First-principles data

Formula  Symmetry  Case  Theory  Remark  Isotropic ²⁷Al hyperfine coupling a [MHz]  Axial ²⁷Al hyperfine coupling b (A∥ = a + 2b) [MHz]
wurtzite aluminium nitride  -  Ge–Ge defect pair (Ge_Al–Ge_Al), charge -1, spin 1/2, about Cs symmetry, nucleus: Al with 4 N at 1.87 to 1.89 Å, 3.24 Å from the atom with the most spin, mean of 2 alike  HSE06  this charge is never the stable one; the isotropic part lacks core polarization  10.1  1.59
alpha-Al2O3  R-3c  Ca on Al's site next to Hf on Al's site, charge +1, spin 1/2, about C1 symmetry, nucleus: Al with 6 O at 1.79 to 2.18 Å, 2.18 Å from the atom with the most spin  r²SCAN on HSE06 geometries  the isotropic part lacks core polarization  -17.9  0.34